DFT results

- La4Cu4O4SSe3 (P4mm), neutral Se vacancy (site 2 of 2), 32-atom cell, from the pure elements: PET-MAD-S 1.6 (machine-learned potential) ΔEf 3.16 eV
- Ba1 Ca2 La1 Ni1 (P4/mmm, tetragonal), neutral Ca_La center, relative to the pure elements, supercell of 30 atoms: PBEsol ΔEf 0.17 eV
- Mo2 Ta1 (P4/mmm, tetragonal), neutral V_Mo center (next to 8 Mo), 24-site supercell, μ_Ta at the Ta-rich limit: MS-B86bl (remark: doubtful: it includes the strain energy of another functional's geometry) ΔEf 4.35 eV
- Ca1 Pd2 Sn1 (Pmmn, orthorhombic), neutral V_Pd center, relative to the pure elements, supercell of 32 atoms: r²SCAN ΔEf 0.96 eV
- In1 La12 Y3 (P4/mmm, tetragonal), neutral In_i center, relative to the pure elements, supercell of 32 atoms: PBEsol ΔEf 0.55 eV
- Ni3 Rh1 Se8 (P-3m1, trigonal), neutral Ni_i center, relative to the pure elements, supercell of 36 atoms: r2SCAN+rVV10 (remark: doubtful: it includes the strain energy of another functional's geometry) ΔEf -0.13 eV
- Cs2 O7 U2 (C2/m, monoclinic), neutral V_U center, relative to the pure elements, supercell of 33 atoms: r²SCAN (remark: doubtful: it includes the strain energy of another functional's geometry) ΔEf 15.89 eV
- C1 N1 O2 Y4 (I4/mmm, tetragonal), neutral N_C center, relative to the pure elements, supercell of 32 atoms: PET-MAD-S 1.6 (machine-learned potential) ΔEf -2.49 eV
- Ca1 P4 Ru6 (P-6m2, hexagonal), neutral V_P center (9-fold site), relative to the pure elements, supercell of 33 atoms: r2SCAN-L (remark: doubtful: it includes the strain energy of another functional's geometry) ΔEf 4.60 eV
- Cu1 Ni4 Sc1 (F-43m, cubic), neutral Cu_Sc center, relative to the pure elements, supercell of 24 atoms: LDA (remark: doubtful: it includes the strain energy of another functional's geometry) ΔEf 3.66 eV
- C1 Fe3 Mg1 (Pm-3m, cubic), neutral V_Fe center, relative to the pure elements, supercell of 35 atoms: r²SCAN (remark: doubtful) ΔEf 0.81 eV
- As1 In3 P2 (Pm, monoclinic), neutral In_As center (site 2 of 2), relative to the pure elements, supercell of 24 atoms: PET-MAD-S 1.6 (machine-learned potential) ΔEf 2.53 eV
- Ga4 La1 Ni1 Rh2 (R-3m, rhombohedral), neutral V_La center, relative to the pure elements, supercell of 32 atoms: HSE06 (remark: doubtful: it includes the strain energy of another functional's geometry) ΔEf 3.81 eV
- Hf3 S6 Se4 Zr2 (P3m1, trigonal), neutral V_S center (site 2 of 6), relative to the pure elements, supercell of 45 atoms: rVV10 ΔEf 3.67 eV
- As2 Pt1 Rb2 (C2/c, monoclinic), neutral Pt_i center, relative to the pure elements, supercell of 30 atoms: r²SCAN ΔEf 0.86 eV
- Sb6S2Te7 (P-1), neutral Te vacancy (site 2 of 4), 30-atom cell, from the pure elements: vdW-DF-cx (remark: doubtful: it includes the strain energy of another functional's geometry) ΔEf 1.48 eV
- Ca1 Ga2 Pd1 Pt1 (P4/nmm, tetragonal), neutral Ga_Ca center, relative to the pure elements, supercell of 30 atoms: r²SCAN ΔEf 2.65 eV
- Al2AsSb (Pmc21), neutral Al vacancy (site 2 of 2), 64-atom cell, from the pure elements: PBEsol ΔEf 2.77 eV
- Al2 Ga1 In1 P4 (Pmm2, orthorhombic), neutral In_Ga center, relative to the pure elements, supercell of 64 atoms: r2SCAN+D3(BJ)-ATM ΔEf 0.40 eV
- Bi1 Pd9 Sn2 (P4/mmm, tetragonal), neutral Sn_Pd center (site 3 of 4), relative to the pure elements, supercell of 24 atoms: PET-OMAD-S (machine-learned potential) ΔEf 1.35 eV
- As1 Bi1 Hg1 (P3m1, trigonal), neutral V_Hg center, relative to the pure elements, supercell of 27 atoms: HSE06 (remark: doubtful: it includes the strain energy of another functional's geometry) ΔEf 0.12 eV
- Nb1 Ni2 (P63/mmc, hexagonal), neutral Nb_Ni center (site 1 of 2), 36-site supercell, μ_Ni at the Ni-rich limit: MACE-MPA-0 (machine-learned potential) ΔEf 0.78 eV
- D019 Mg3Y (P63/mmc), neutral Mg vacancy, 24-atom cell, Mg-rich: r²SCAN ΔEf 1.46 eV
- Cu1 Sb1 Ti1 (I4/mmm, tetragonal), neutral V_Cu center, relative to the pure elements, supercell of 30 atoms: HSE06 (remark: doubtful: it includes the strain energy of another functional's geometry) ΔEf 0.44 eV
- CoPdAs6 (C2/m), neutral O interstitial, 32-atom cell, from the pure elements: AM05 (remark: doubtful: it includes the strain energy of another functional's geometry) ΔEf -0.58 eV
- BaSrMgTaO6 (F-43m), neutral O vacancy, 40-atom cell, from the pure elements: r²SCAN ΔEf -0.23 eV
- Ga1 Ru1 Sc1 (P-62m, hexagonal), neutral Sc_Ru center, relative to the pure elements, supercell of 27 atoms: HSE06 (remark: doubtful: it includes the strain energy of another functional's geometry) ΔEf 1.19 eV
- Al2 Mo1 (Cmcm, orthorhombic), neutral O_i center, 36-site supercell, μ_Al at the Al-rich limit: r²SCAN ΔEf -0.94 eV
- CdSnBi2 (I-42d), neutral Cd vacancy, 32-atom cell, from the pure elements: PBEsol ΔEf 0.42 eV
- In1 Te1, neutral V_Te center in a sheet, 36-site supercell, μ_In at the In-rich limit: PBEsol ΔEf 1.54 eV
- As1 Cr1 Te1 (P213, cubic), neutral Te_As center, relative to the pure elements, supercell of 24 atoms: r2SCAN+rVV10 (remark: doubtful: it includes the strain energy of another functional's geometry) ΔEf 0.40 eV
- Al2 C5 Si2 Zr2 (R-3m, rhombohedral), neutral Si_Zr center, relative to the pure elements, supercell of 33 atoms: HSE06 (remark: doubtful: it includes the strain energy of another functional's geometry) ΔEf 4.18 eV